Calculated properties

PBE predicts that a Cl-for-S substitution (site 3 of 6) in monoclinic PdS6WZr in Cm (1/18 substitution) has a density of states within about 0.4 eV of the Fermi energy of 0.201 states/eV per atom.
r²SCAN+rVV10 predicts that As substituting for S (site 2 of 3) in Zr2S3Se in P3m1 (1 in 12) (remark: doubtful) has a density of states within about 0.4 eV of the Fermi energy of 0.263 states/eV per atom.
WC predicts that eta2-AlCu(100) surface (15.9 Å thick film) has a work function Φ of 3.87 eV.
rSCAN predicts that the (110) surface of KNaH2 in P4/mmm (10.3 Å film) (remark: doubtful: it includes the strain energy of another functional's geometry) has a surface formation energy of 0.10 J m⁻².
rev-vdW-DF2 gives hexagonal NbSe4W in P-6m2 a density of states within about 0.4 eV of the Fermi energy of 0.430 states/eV per atom.
r2SCAN gives hexagonal Ag2Th(11-20) surface in P6/mmm (7.2 Å thick film) a density of states within about 0.2 eV of the Fermi energy of 1.083 states/eV per atom.
PBE predicts that orthorhombic RuSiTi(001) surface in Pnma (14.5 Å thick film) has a surface formation energy of 2.41 J m⁻².
LDA gives monoclinic ordered PbSe0.5Te0.5 in Cm (remark: doubtful: it includes the strain energy of another functional's geometry) a ΔE_f of -0.41 eV per atom.
PBEsol gives hexagonal ordered W0.5Mo0.5Ru3 in P-6m2 a cell parameter a of 5.441 Å and a unit-cell edge length c of 4.316 Å.
PBE predicts that rhombohedral FPPb2(11-20) surface in R-3m (8.3 Å thick film) has a mean nearest-neighbor separation of 2.512 Å, a slab thickness d between the centres of the outermost atoms of 6.512 Å and a separation of the closest pair of atoms of 2.390 Å.
PET-OMAD-S+D3(BJ) (machine-learned potential) gives rhombohedral ordered In0.5Ga0.5Se0.5Te0.5 in R3m (remark: without LO-TO splitting) a maximum zone-center phonon frequency (no LO-TO splitting) of 249 cm⁻¹.
PBE predicts that SrCa2F6 in Immm has a mean atomic volume of 14.9 A^3/atom.